r²SCAN gives CaY2CrO6 (R-3) a net moment of 0.20 μB/atom.
GGA-PBEsol gives Heusler FeCo$_{2}$In (biaxially strained by -1.5% in the (001) plane) a net moment of 1.27 μB/atom.
PBE+U gives rutile-type VF$_{2}$ (biaxially strained by +0.5% in the (001) plane) a net moment of 1.00 μB/atom.
r²SCAN gives Li$_{2}$FeO$_{3}$ (Cmc2$_{1}$) (biaxially strained by +1% in the (100) plane) a net moment of 0.00 μB/atom.
GGA-PBEsol gives Ti$_{3}$VO$_{8}$ (C2/m) (biaxially strained by +0.75% in the (100) plane) a net moment of 0.08 μB/atom.
PBE+U predicts that VBi$_{4}$Al$_{7}$O$_{18}$ (P2) has a net moment of 0.07 μB/atom.
r²SCAN predicts that Sr$_{3}$CoCrO$_{6}$ (R-3c) has a net moment of 0.27 μB/atom.
GGA-PBE gives NbMoCo$_{6}$ (P-6m2) a net moment of 0.25 μB/atom.
LAK predicts that VAlO3 (R-3) (-1.5% biaxial strain in the (0001) plane) has a net moment of 0.40 μB/atom.
LDA gives VSn$_{2}$S$_{6}$ (P-3m1) (3 GPa) a net moment of 0.12 μB/atom.
PBE+U gives LiNi2InF8 (I422) a net moment of 0.33 μB/atom.
GGA-PBE gives MoReTe4 (P-6m2) a net moment of 0.12 μB/atom.
GGA-PBE gives La3CeO4 (Amm2) (at 15 GPa) a net moment of 0.60 μB/atom.
SCAN gives CoPdAgIn (F-43m) (4 GPa) a net moment of 0.48 μB/atom.
PBE+U predicts that NaV$_{6}$O$_{15}$F (Amm2) has a net moment of 0.00 μB/atom.
GGA-PBE predicts that FeNiO3 (R-3) (+2% biaxial strain in the (10-10) plane) has a net moment of 0.38 μB/atom.